First-principles data

compound & space group & method & result \\
\hline
MgHf$_{2}$Pd$_{3}$ & P4/mmm & LDA+SOC & near-Fermi-level density of states (DOS, window half-width ≈ 0.2 eV) 0.738 states/eV per atom \\
CdScAsS & R3m & r²SCAN-L & ΔE$_{f}$ -1.0 eV/atom \\